First-principles data

When monoclinic K2MgZrS4 in P2/m is calculated with WC, the enthalpy of formation is -1.51 eV atom⁻¹.
When hexagonal Ti2NbMoN4 in P-6m2 is calculated with r²SCAN, the enthalpy of formation is -1.28 eV atom⁻¹.
When Mg2SiSe4 in Fd-3m is calculated with GGA-PBEsol, the enthalpy of formation is -0.78 eV atom⁻¹.
We ran GGA-PBEsol on monoclinic CsKCdO2 in C2/m and found that its enthalpy of formation is -1.12 eV atom⁻¹.
When rhombohedral LaHfN2 in R-3m is calculated with GGA-PBEsol, the enthalpy of formation is -1.71 eV atom⁻¹.
We ran LAK on Ti5TaIr2 in P-4m2 (remark: doubtful: it includes the strain energy of another functional's geometry) and found that its enthalpy of formation is -0.61 eV atom⁻¹.
When Li2ClBr in I-42d is calculated with vdW-DF-cx, the enthalpy of formation is -1.91 eV atom⁻¹.
When monoclinic Ga3AlP3Sb in Cm is calculated with HSE, the enthalpy of formation is -0.45 eV atom⁻¹.
We ran SG4 on CdZn5Se3Te3 in P3m1 and found that its enthalpy of formation is -0.44 eV atom⁻¹.
When trigonal SrMgAu2Si2 in P-3m1 is calculated with r²SCAN+rVV10, the enthalpy of formation is -0.52 eV atom⁻¹.
When Y2Ni2Te in P-6m2 is calculated with revTPSS (remark: doubtful: it includes the strain energy of another functional's geometry), the enthalpy of formation is -0.79 eV atom⁻¹.
When trigonal InGaNBi in P3m1 is calculated with r²SCAN+SOC, the enthalpy of formation is 0.15 eV atom⁻¹.
We ran r²SCAN on SnHfSi2O8 in Cmmm and found that its enthalpy of formation is -2.74 eV atom⁻¹.
When ScSbS3 in R3c is calculated with BLYP, the enthalpy of formation is -1.20 eV atom⁻¹.
We ran optB88-vdW on orthorhombic TaNb2Au6In3 in Cmmm (remark: doubtful: it includes the strain energy of another functional's geometry) and found that its enthalpy of formation is -0.10 eV atom⁻¹.
We ran MS2 on orthorhombic ZrAuAg2 in Pmm2 and found that its enthalpy of formation is -0.21 eV atom⁻¹.
We ran GGA-PBEsol on orthorhombic NbTiAl in Imma and found that its enthalpy of formation is -0.16 eV atom⁻¹.
We ran MS0 on PbZrO3 in Cm and found that its enthalpy of formation is -2.63 eV atom⁻¹.
We ran r²SCAN on Cd2SSe in I-42d and found that its enthalpy of formation is -0.79 eV atom⁻¹.
We ran SCAN on tetragonal CaLa2Ga in P4mm (remark: doubtful: it includes the strain energy of another functional's geometry) and found that its enthalpy of formation is -0.27 eV atom⁻¹.
We ran r²SCAN-L on hexagonal ordered SrGa1.5Al0.5 in P-6m2 and found that its enthalpy of formation is -0.52 eV atom⁻¹.
When orthorhombic magnesium selenate in Cmcm is calculated with r²SCAN, the enthalpy of formation is -1.57 eV atom⁻¹. Experimentally, MgSeO4 (phase not stated) has a formation enthalpy of -968.51 kJ/mol (298 K).
When In4HgSeTe2 in P2/m is calculated with DFT-LDA (remark: doubtful: it includes the strain energy of another functional's geometry), the enthalpy of formation is -0.25 eV atom⁻¹.
We ran PET-OMat-S (machine-learned potential) on Y2SnSe in R-3m and found that its enthalpy of formation is -1.26 eV atom⁻¹.
When tetragonal K2SrMgP2 in P-4m2 is calculated with HSE, the enthalpy of formation is -0.67 eV atom⁻¹.
When WC-type ZrSe is calculated with TM, the enthalpy of formation is -1.50 eV atom⁻¹.
When tetragonal Mg4LaCd in P4/mmm is calculated with WC, the enthalpy of formation is -0.09 eV atom⁻¹.
When ZrTiMo2Si4 in Pm is calculated with rev-vdW-DF2 (remark: doubtful: it includes the strain energy of another functional's geometry), the enthalpy of formation is -0.46 eV atom⁻¹.
When tetragonal Nb2Pt in I4/mcm is calculated with r²SCAN+SOC, the enthalpy of formation is -0.46 eV atom⁻¹.
When orthorhombic TiNbSi2 in Immm is calculated with MACE-MPA-0 (machine-learned potential), the enthalpy of formation is -0.45 eV atom⁻¹.
We ran rev-vdW-DF2 on tetragonal CsIn4Cl5 in I4/m (remark: doubtful: it includes the strain energy of another functional's geometry) and found that its enthalpy of formation is -1.17 eV atom⁻¹.
When MgLa2 in C2/c is calculated with SevenNet-l3i5 (machine-learned potential) (remark: doubtful: it relaxed to a cell whose proportions differ from the given one's by over 8%), the enthalpy of formation is -0.04 eV atom⁻¹.